1. Si(100)-2×1 fully covered by F-Si-Si-F dimers, recoil ejection of F from the surface, kick 25° from the outward normal at a random open azimuth to the F atom, which has 1 F-Si bond to the surface and is outermost, 1.18 nm² cell at 0 K: r2SCAN meta-GGA length of its F-Si bond to the surface (before the kick) 1.61 Å, Bader charge of the kicked F (before the kick) -0.85 e
2. aqueous species Hf(NO₃)(OH)(H₂O)₅²⁺, dodecahedral, singlet, ligand bound by 2 O; ligand, in any protonation state: nitrate: B3LYP-D4/C-PCM with no outer waters shortest bond length from Hf to the ligand's O 2.272 Å, longest bond length from Hf to the ligand's O 2.358 Å, bond length from Hf to hydroxide 1.974 Å, shortest bond length from Hf to water 2.217 Å, longest bond length from Hf to water 2.309 Å
3. La-doped wurtzite AlN with La on 8.33% of cation sites, (0001) film at -2% biaxial strain, one quasi-random Al44La4N48 cell: GGA-PBEsol (remark: the same calculation in HSE06 missed its lab check) theoretical band gap (counting any defect levels) 2.8 eV
4. H₃O⁺-promoted acid hydrolysis of the Si-F bond of the halogen-etched Si model cluster Si(SiH₃)₃-F in water, no further explicit waters, etchant at 1 mol/L, direct path with no adduct: DLPNO-CCSD(T)/CBS//B3LYP-D4 plus ωB97M-V/SMD solvation (remark: this method missed its lab check; with so few waters the separated reactants lie too high, so the etchant seems too reactive) Gibbs energy of the reactant complex relative to the separated reactants (25 °C) 22.7 kJ/mol, Gibbs energy of the transition state relative to the separated reactants (Si-O forms, Si-F breaks and H transfer, 25 °C) 194.3 kJ/mol, Gibbs energy of the product complex relative to the separated reactants (25 °C) 70.9 kJ/mol
5. isolated neutral Co–Mo diatomic system, lowest electronic state found, relative to the separate atoms: scalar-relativistic PBE0 (remark: not checked against measurements) interaction energy (2 Å apart) -0.143 eV
6. tetragonal (P42/nmc) Hf0.5Zr0.5O2 with Si on 3.12% of the cation sites and uncompensated vacancies on 1.56% of the O sites, stress-free, one quasi-random Zr16Hf15SiO63 cell: r2SCAN+rVV10 effective coordination number of Si 4.0, mean bond length of Si 1.674 Å, effective coordination number of Hf 6.5, mean bond length of Hf 2.132 Å, effective coordination number of Zr 6.5, mean bond length of Zr 2.152 Å
7. (1̄11) surface of β-ZrF₄, reaction Zr(CH3)* + 3 F* → Zr vacancy + ZrF3(CH3)(g) at a top Zr atom (originally bonded to 6 F), 1.80 nm² cell: RPBE//r2SCAN+rVV10 (remark: not checked against measurements) desorption energy of the etch product 0.31 eV
8. Co(0001) covered with two pseudomorphic monolayers of Ni: RPBE (remark: the added element's arrangement is assumed) d-band centre of top-layer Ni relative to the Fermi level -1.35 eV
9. Fe3C-type Pd₃Si, r2SCAN structure, axes c < a < b: HSE06 hybrid DFT mean Fermi velocity 5.89 ×10⁵ m/s
10. a single Rh adatom at a B step (with a triangular microfacet), with Mg in every second site of its edge, of Rh(111): r2SCAN+rVV10 (remark: this method missed its lab check on metal adatoms; the adatom is metastable, as it's lower once it enters or rearranges the surface; the slab's magnetism may be an artefact; the added element's arrangement is assumed) adsorption energy at the step's foot, from the free atom (negative if bound) -5.023 eV
11. O vacancy close to the Si(001)/Si₄O₅N₂ interface, 2.7 Å into the amorphous Si4O5N2 from interface 2, at a site bonded to 2 Si: HSE06 hybrid DFT (remark: one site in one model; one charge is only metastable; a lower state of another sort isn't counted; this method missed its lab check) transition level above valence band of amorphous Si4O5N2 (+2/0) 1.81 eV, transition level below conduction band of amorphous Si4O5N2 (+2/0) 4.19 eV
12. aqueous cleavage of the Si-N bond of Si(OSi(OH)3)(OH)2-NHSiH3 (a cluster model of nitride with silica on it) by HF2⁻, 3 further explicit waters, etchant at 1 mol/L, associative path: r2SCAN-D4/SMD//B3LYP-D4 (remark: this method missed its lab check; ωB97M-V's Si-N barriers are far below those from measured etch rates) Gibbs energy barrier at 25 °C (largest rise from the reactants or any minimum reached first) 38.5 kJ/mol, log10 of the Eyring rate per bond in s⁻¹ (25 °C, 1 mol/L of etchant) 6.0
13. CCHCHCCHC/Ru(101̄1): rev-vdW-DF2 (remark: this method missed its lab check) formation energy (against CH4(g) and H2(g)) 4.32 eV
14. reaction RuH* → Ru* + H* on Ru/Si-terminated CsCl-type RuSi(110): RPBE//rev-vdW-DF2 (remark: this method puts whole depositions too far uphill) reaction energy (each species adsorbed separately) 0.23 eV
15. the aqueous cleavage of the Si-N bond of SiH(OH)2-NHSiH3 (a cluster model of silicon nitride) by HF with H3O⁺, 3 further explicit waters, etchant at 1 mol/L, its parts already together, associative path: LC-ωPBE-D3(BJ)/SMD//B3LYP-D4 (remark: this method missed its lab check; ωB97M-V's Si-N barriers are far below those from measured etch rates) Gibbs energy barrier at 25 °C (largest rise from the reactants or any minimum reached first) 29.8 kJ/mol, log10 of the Eyring rate per bond in s⁻¹ (25 °C, 1 mol/L of preassociated etchant) 7.6
16. amorphous SiO2 with 4.1 OH per nm², Mo(C6H6)2 adsorbed, 1.45 nm² cell: HSE06-D3(BJ)//r2SCAN+rVV10 (remark: not checked against measurements; a structure isn't fully relaxed; one patch of a glass that a learned potential made; the slab has a lower form) molecular adsorption energy (negative if bound) -1.13 eV